Q: What does r2SCAN+rVV10 give for layered hexagonal (held flat) Al0.83Sc0.17N with Gd on 16.7% of the cation sites (stress-free, one quasi-random Al32Sc8Gd8N48 cell)?
A: The mean net Bader charge of Al is 2.50 e, the mean net Bader charge of Gd is 1.85 e, the mean net Bader charge of Sc is 1.89 e and the mean net Bader charge of N is -2.29 e.

Task: estimate the DFT-PBEsol result for the band of the antisymmetric Hf-O stretch of O bonded to three Hf (mixed with the bend of OH bonded to two Hf; skeletal bend at Hf bonded to seven O; one mode per cell) at the reacting site after the step O-HfCl3* + H2O → O-HfCl2(OH)* + HCl (earlier: HfCl4 binds at O-H and loses Cl as HCl) on OH-covered monoclinic HfO2(-111) (2.3 terminal OH nm⁻², 2.3 bridging OH nm⁻²) (1.3 nm² supercell) (remark: not checked against measurements; the product may have lower forms; rough, from few k-points).
Answer: infrared intensity per cell, sum of the two in-plane polarizations 180 km/mol

Task: estimate the r2SCAN on r2SCAN+rVV10 geometries result for a Pca2_1 Hf0.5Zr0.5O2 (011) slab in vacuum (8 cation layers) (polarization along c, Hf and Zr on alternating planes, (1×2) surface cell of 75 Å² with 1 OH⁻ bound to the positive side and 1 H⁺ to the negative side) (remark: not checked against measurements; includes the effect of the field from its faces' net charge).
Answer: slab energy in excess of the bulk crystal and free H2O at 0 K, divided by the total area of both surfaces 1.444 J/m2 and total energy referenced to the bulk monoclinic (P21/c) crystal and isolated H2O molecules at T = 0 K 476.8 meV per cation

Q: What does DFT-r2SCAN give for Ge (Fd-3m) with P on 0.781% of the Ge sites (3.4×10²⁰ cm⁻³) (periodic array of neutral dopants, at the undoped r2SCAN lattice) (remark: rough, as the carriers share unlike valleys)?
A: The mean stress-free linear lattice strain is 0.037 % and the lattice strain Δa/a0 normalised by the number of dopant atoms per unit volume is 1.09 Å^3.

Q: What does rev-vdW-DF2 give for the MoOF4/Mo(110) adsorption system (remark: this method missed its lab check on binding energies)?
A: The harmonic-oscillator adsorption free energy at 10 Pa, 200 °C is -2.24 eV, the harmonic-oscillator adsorption free energy at 10 Pa, 300 °C is -1.96 eV and the harmonic-oscillator adsorption free energy at 10 Pa, 400 °C is -1.69 eV.

Q: What does LDA on r2SCAN+rVV10 geometries give for substitutional Fe on the Ti site at the 180° domain wall lying in the (100) plane of tetragonal BaTiO3 (a, b lattice-matched to SrTiO3, defect charge -1 e, position (0.5, 0.5, 0.5) in fractions of the non-polar parent unit cell, 1 defect/65 Å² of domain wall) (remark: not checked against measurements; uncorrected for its images' field, which can attract the wall)?
A: The defect–wall interaction energy, with attraction counted as positive is 0.005 eV and the energy difference between the two domains (absolute value) is 0.000 eV.

Task: estimate the ωB97M-V//ωB97X-D3(BJ) result for gaseous IrH2F2⁻ (singlet, anion of: difluorodihydridoiridium).
Answer: singlet–triplet electronic energy gap (ET − ES) 0.37 eV

Task: estimate the DFT-HSE06 result for interstitial Zr in diamond cubic Si (Fd-3m) (charge +2, spin 1, about C3v symmetry, nucleus: Si with 4 Si at 2.35 Å, 6.12 Å from the atom with the most spin, mean of 6 alike) (remark: the isotropic part lacks core polarization).
Answer: smallest-magnitude principal value of the ²⁹Si hyperfine tensor -3.37 MHz, middle principal silicon-29 HFC value by magnitude -3.51 MHz and ²⁹Si principal hyperfine coupling constant of largest magnitude -4.57 MHz

Task: estimate the r2SCAN+rVV10 result for Si2H6 at the OH-terminated 4H-SiC(0001) surface, one OH per topmost Si (not dissociated, surface concentration 1.02E14 cm-2) (remark: an idealized termination).
Answer: VL shift upon adsorption 0.03 eV

Q: What does HSE06+rVV10 on r2SCAN+rVV10 geometries give for lone hafnium adatom on suspended monolayer 1H-WS2 with one oxygen dopant replacing an S atom of the upper face (remark: the same calculation in r2SCAN+rVV10 missed its lab check)?
A: The ETS − E_free atom for penetration through the sheet is -0.46 eV and the energy change from an adatom on the pristine sheet to the transition state for crossing the sheet is 1.53 eV.

Q: What does rev-vdW-DF2 give for solid-state Mo4F20 (C2/m molecular crystal with 1 formula unit in the primitive unit cell)?
A: The average Mo–F bond length is 1.917 Å, the shortest F···F contact between neighboring molecules is 2.68 Å and the closest approach of molybdenum and fluorine atoms in different molecules is 3.55 Å.

Q: What does r2SCAN+rVV10 give for Al(111)-supported Ag4 cluster (lowest-energy structure found, unreacted with the surface) (remark: this method missed its lab check)?
A: The energy gain per atom on clustering of isolated adatoms (positive if clustering is favourable) is 0.31 eV, the single-atom removal energy, referenced to an isolated adatom on the surface is 0.43 eV, the formation energy per atom with respect to bulk metal is 0.47 eV, the energy released per atom on forming the adsorbed cluster from free gas-phase atoms (positive if exothermic) is 2.70 eV and the fragmentation energy into adsorbed clusters of 2 and 2 atoms is 0.60 eV.

Task: estimate the DFT-HSE06 result for a sulfur-for-oxygen substitution in alpha-quartz SiO2 (P3221, no. 154) (charge +1, spin 1/2, about C1 symmetry, nucleus: O with 2 Si at 1.59 to 1.64 Å, 2.9 Å from the atom with the most spin).
Answer: oxygen-17 hyperfine interaction tensor eigenvalue closest to zero 2.89 MHz, intermediate-magnitude principal value of the ¹⁷O hyperfine tensor 3.06 MHz, ¹⁷O principal hyperfine coupling constant (largest in magnitude) -11.2 MHz and core spin-polarisation contribution to A_iso(¹⁷O) 3.67 MHz

Q: What does HSE06 (partly with r2SCAN force constants) + T-matrix and Boltzmann transport give for a chromium-for-gallium substitution in GaAs (net charge: -1, unpaired electrons: 4, free-carrier scattering omitted) (remark: the same calculation in r2SCAN missed its lab check on dopants that give free carriers; the defect's scattering is probably a little low; leaves out scattering by the defect's spin or reorientation; rough, as its electronic state depends on the k-points)?
A: The n_defect for a 10% reduction in κL at room temperature is 1.9e+18 cm⁻³ and the n_defect for a 50% reduction in κL at room temperature is 5e+19 cm⁻³.

Q: What does DFT-r2SCAN give for an O atom (bonded to 4 In; 3.61 Å from the defect) at an O vacancy (charge 0; the missing O was bonded to 2 In and 1 Ga; nearest metals Ga at 1.7 Å, In at 1.9 Å, In at 2.0 Å, Ga at 3.7 Å and In at 3.7 Å) in amorphous indium gallium oxide with an atomic In:Ga ratio of 1:1 (remark: not checked against measurements; a learned potential made the glass; the structure isn't a minimum in HSE06; with the core hole its sign may differ)?
A: The initial-state ΔBE(O 1s) vs. the O mean in the defect-free film is -0.32 eV and the initial-state ΔBE(O 1s) vs. the same atom without the defect is 0.07 eV.

Task: estimate the r2SCAN+rVV10 result for a surface Al atom (bonded to 8 Ni and 5 Al, and to C of the adsorbate; 2.0 Å below the adsorbate-free surface's top heavy atom) beside reacted CF (split into C (on Al and Ni) and F (on Al)) on bare NiAl (110) substrate (areal coverage of 1.08 per square nanometer) (remark: other products may be lower).
Answer: distance from Al to its nearest bonded Ni neighbour 2.46 Å, maximum Al–Ni bond length 2.59 Å, length of the shortest aluminum–aluminum bond 2.87 Å, Al-Al bond length (max) 2.93 Å and bond length between surface Al and adsorbate C 2.26 Å

Task: estimate the a collision-limit estimate on ωB97M(2)//PBE0-D3(BJ) result for the gas-phase reaction AlMe2(OCH2CF3) → AlMe2 + OCH2CF3 (remark: not checked against measurements).
Answer: upper-limit estimate of log10(k∞ / s⁻¹) at T = 200 °C -37.1, upper-limit estimate of log10(k∞ / s⁻¹) at T = 300 °C -27.2 and upper-limit estimate of log10(k∞ / s⁻¹) at T = 400 °C -20.3

Q: What does r2SCAN+rVV10//rev-vdW-DF2 give for the reaction Co(iPr-amd)* + H* → Co* + HiPr-amd* on Si-terminated CoSi2(111) (HiPr-amd: N,N'-diisopropylacetamidine, iPr-amd: N,N'-diisopropylacetamidinate) (remark: the same calculation in rev-vdW-DF2 missed its lab check; the saddle is only one stage's, and another may be higher; DFT didn't follow the whole path)?
A: The activation barrier with respect to the separately adsorbed reactants is 1.07 eV.

Q: What does binary-encounter-Bethe (BEB) theory on Hartree-Fock orbitals with an ωB97M-V threshold give for gaseous ZnEt(OiPr) (name: ethyl(isopropoxo)zinc) (remark: not checked against measurements)?
A: The total electron impact ionisation cross-section at 70 eV is 17.4 Å², the total electron impact ionisation cross-section at 100 eV is 17.3 Å², the total electron impact ionisation cross-section at 200 eV is 14.3 Å², the total electron impact ionisation cross-section at 500 eV is 8.78 Å² and the total electron impact ionisation cross-section at 1000 eV is 5.47 Å².

Task: estimate the LAK on r2SCAN geometries result for an O atom (bonded to 3 In and 1 Zn; 3.14 Å from the defect) at interstitial H (charge -1; as a hydroxyl; nearest metals In at 2.6 Å, In at 2.6 Å, Zn at 2.7 Å, In at 2.7 Å and Zn at 2.7 Å) in amorphous indium zinc oxide with an atomic In:Zn ratio of 1:1 (remark: such values missed their lab check; a learned potential made the glass; the structure isn't a minimum in HSE06; it may ionize in a larger cell; metals trap two of the electrons, and in HSE06 such forms are almost never as stable as charge +1; includes a lasting rearrangement of the glass).
Answer: oxygen-17 quadrupolar coupling C_Q 2.11 MHz

Q: What does LAK on r2SCAN geometries give for an O atom (bonded to 2 In, 1 Ga and 1 Zn; 2.90 Å from the defect) at an O vacancy holding one H (charge +1; as H on metal; the missing O was bonded to 2 In, 1 Ga and 1 Zn; nearest metals Zn at 1.9 Å, In at 2.2 Å, Ga at 2.4 Å, In at 2.6 Å and Zn at 3.1 Å) in amorphous In-Ga-Zn oxide (In:Ga:Zn = 2:1:2) (remark: such values missed their lab check; a learned potential made the glass)?
A: The oxygen-17 quadrupolar coupling C_Q is -1.95 MHz.

Q: What does DFT-r2SCAN give for the fcc Cu(111) / 7.5 F atoms per nm² / fcc Cu(111) junction (listed from the bottom up, close-packed rows parallel, the two leads twinned) (remark: an idealized interface)?
A: The mean net Bader charge on interlayer F is -0.72 e and the min. F-Cu interatomic distance, d_min is 1.91 Å.

Task: estimate the LAK ΔSCF on r2SCAN geometries result for a Zn atom (neighbours O at 1.96, 2.04 and 2.04 Å; H at 1.75 Å; nearest metal In at 3.01 Å; 1.75 Å from the defect) at an O vacancy holding two H (charge 0; as two H on metals; the missing O was bonded to 2 In, 1 Ga and 1 Zn; nearest metals Ga at 2.0 Å, In at 2.4 Å, Zn at 2.4 Å, In at 2.5 Å and In at 3.2 Å) in amorphous oxide with a metal composition of In:Ga:Zn = 4:1:1 (remark: not checked against measurements; a learned potential made the glass).
Answer: Zn 2p core-level binding energy shift relative to the Zn average in the defect-free film 0.37 eV

Task: estimate the DFT-r2SCAN result for a random wurtzite Zn0.833Cd0.167O alloy.
Answer: a-axis lattice constant 3.296 Å, lattice constant c 5.293 Å, average Cd-O bond length 2.176 Å and average O-Zn bond length 1.978 Å